{"compound": "InHfTe3", "space_group": "C2/m", "method": "r²SCAN+rVV10", "net magnetic moment [μB per atom]": 0.00}
{"compound": "ordered AgThNTe0.5Se0.5", "space_group": "R3m", "method": "r2SCAN meta-GGA", "net magnetic moment [μB per atom]": 0.00}
{"compound": "intermetallic TiFeNiAl", "space_group": "F-43m", "method": "r2SCAN meta-GGA", "shear modulus [GPa]": 98, "Young's modulus [GPa]": 247}
{"compound": "olivine-type Mg2GeS4", "method": "HSE06 hybrid DFT", "computed least direct gap [eV]": 3.61}
{"compound": "K3LiMgMn2Zn7InP9", "space_group": "Cm", "method": "r2SCAN meta-GGA", "largest atomic moment [μB]": 3.94, "magnetisation [T]": 0.00, "lead of parallel spins over the best other order [meV per magnetic atom]": -131.4}
{"compound": "Na9Fe4Mo5O24(PO4)", "space_group": "R3m", "method": "r²SCAN+U", "gain of a spin spiral over the lowest collinear order [meV per magnetic atom]": 15.3, "twist of the spin spiral [° per nm]": 368}
{"compound": "magnesium tin telluride (MgSn3Te4)", "space_group": "Pm-3m", "system": "(310)-oriented surface", "method": "r²SCAN+rVV10", "surface energy [J/m²]": 0.40}
{"compound": "manganese thorium nitride (MnTh2N3)", "space_group": "Immm", "system": "(013)-oriented surface", "method": "DFT (PBEsol)", "work function [eV]": 3.41}
{"compound": "MgSiAs2", "space_group": "Pna21", "method": "r²SCAN+rVV10", "net magnetic moment [μB per atom]": 0.00}
{"compound": "intermetallic Ti2NbAl", "space_group": "Fm-3m", "method": "r2SCAN meta-GGA", "bulk modulus [GPa]": 128}
{"compound": "manganese iron fluoride (MnFe2F9)", "space_group": "C2/c", "method": "r²SCAN+U", "largest atomic moment [μB]": 4.08, "magnetisation [T]": 0.00, "lead of parallel spins over the best other order [meV per magnetic atom]": -87}
{"compound": "tungsten sulfide (WS4)", "space_group": "C2", "method": "r²SCAN+rVV10", "net magnetic moment [μB per atom]": 0.00}
{"compound": "strontium nickel zinc antimonide (Sr3NiZn2Sb4)", "space_group": "P-1", "method": "r2SCAN meta-GGA", "formation energy [eV per atom]": -0.78}
{"compound": "gallium hafnium nitride (GaHf3N5)", "space_group": "I-4m2", "method": "r2SCAN meta-GGA", "formation energy [eV per atom]": -1.40}
{"compound": "IrI2Br2", "space_group": "P-1", "method": "r²SCAN+rVV10", "density [g/cm³]": 6.19, "energy above competing phases [meV/atom]": 14, "cohesive energy [eV/atom]": 2.94}
{"compound": "titanium ruthenium sulfide (TiRuS3)", "space_group": "P-1", "method": "r²SCAN+rVV10", "volume [Å³ per atom]": 16.8}
{"compound": "intermetallic LuIrBe4", "space_group": "F-43m", "method": "r2SCAN meta-GGA", "shear modulus [GPa]": 88.1, "Young's modulus [GPa]": 223}
{"compound": "2H-VSe2", "space_group": "P63/mmc", "method": "r²SCAN+rVV10", "volume [Å³ per atom]": 20.6}
{"compound": "intermetallic TiMo4Ga2", "space_group": "R-3m", "method": "r2SCAN meta-GGA", "remark": "the magnetic order is undecided", "net magnetic moment [μB per atom]": 0.07}
{"compound": "LaTaON2", "space_group": "I212121", "system": "(130)-oriented surface", "method": "r²SCAN+rVV10", "surface energy [J/m²]": 1.68}
{"compound": "CaTa2S6", "space_group": "P-3", "system": "no spin", "method": "r2SCAN meta-GGA", "density [g/cm³]": 4.70, "cohesive energy [eV/atom]": 5.33}
{"compound": "CuSc2Te2F4", "space_group": "C2/m", "method": "r²SCAN+rVV10", "formation energy [eV per atom]": -2.77}
{"compound": "Ba2VO4", "space_group": "P21/c", "method": "r²SCAN+U", "density [g/cm³]": 5.33, "energy above competing phases [meV/atom]": -8}
{"compound": "ordered BeAs0.5P1.5", "space_group": "Imm2", "method": "r2SCAN meta-GGA", "volume [Å³ per atom]": 16.4}
{"compound": "SiI4", "space_group": "I-42m", "system": "(100)-oriented surface", "method": "r2SCAN meta-GGA", "surface energy [J/m²]": 0.03}
{"compound": "CaCO3", "space_group": "P-1", "system": "(-111)-oriented surface", "method": "r2SCAN meta-GGA", "surface energy [J/m²]": 0.44, "observed": "CaCO3 (R-3c): surface energy 0.23 J/m² (single crystal, solid-vapour)"}
{"compound": "intermetallic Mg3Co2Ru", "space_group": "P-3m1", "method": "DFT (PBEsol)", "net magnetic moment [μB per atom]": 0.00}
{"compound": "BaZn3O4", "space_group": "P21", "method": "r2SCAN meta-GGA", "volume [Å³ per atom]": 14.0}
{"compound": "CdGeBi2", "space_group": "I-42d", "method": "r2SCAN meta-GGA", "volume [Å³ per atom]": 34.8}
{"compound": "titanium niobium oxide (Ti2NbO5)", "space_group": "Pmn21", "method": "r²SCAN+U", "largest atomic moment [μB]": 0.60, "magnetisation [T]": 0.00, "lead of parallel spins over the best other order [meV per magnetic atom]": -57}
{"compound": "AgSbS2", "space_group": "P4122", "method": "DFT (PBEsol)", "net magnetic moment [μB per atom]": 0.00}
{"compound": "potassium barium gold telluride (KBaAuTe)", "space_group": "P4/nmm", "method": "r2SCAN meta-GGA", "volume [Å³ per atom]": 35.3}